DFT results

CaMnCuGe2 (I-4m2, tetragonal); GGA-PBE; density: 5.53 g/cm^3; energy relative to competing phases: 25 meV per atom; cohesive energy (E_coh): 3.69 eV/atom; total density of states (TDOS) at E_F: 0.52 per eV per atom
Ta7Ni6 (R-3m, rhombohedral); r²SCAN; density: 14.51 g/cm^3; cohesive energy (E_coh): 6.70 eV/atom; total density of states (TDOS) at E_F: 0.955 per eV per atom
Ag3TeBr (R3, rhombohedral); r²SCAN+rVV10; density: 7.13 g/cm^3; energy relative to competing phases: 34 meV per atom; cohesive energy (E_coh): 2.90 eV/atom
NaSc2Ti2O4 (P-3m1, trigonal); r²SCAN; density: 4.25 g/cm^3; cohesive energy (E_coh): 5.93 eV/atom; total density of states (TDOS) at E_F: 0.274 per eV per atom
LiBeNbO3 (P3m1, trigonal), treated as non-magnetic; r²SCAN; density: 4.76 g/cm^3; cohesive energy (E_coh): 6.02 eV/atom
Li5Ti3O8 (F222); r²SCAN; density: 3.59 g/cm^3; energy relative to competing phases: 3 meV per atom; cohesive energy (E_coh): 5.66 eV/atom
ZnMnCr4S8 (F-43m, cubic); r²SCAN; density: 3.83 g/cm^3; energy relative to competing phases: 0 meV per atom; cohesive energy (E_coh): 4.11 eV/atom
GdCl3 (P6_3/m, hexagonal); r²SCAN; density: 4.46 g/cm^3; cohesive energy (E_coh): 4.58 eV/atom [experimental value: density = 4.52 g/cm³ (hexagonal, 273 K)]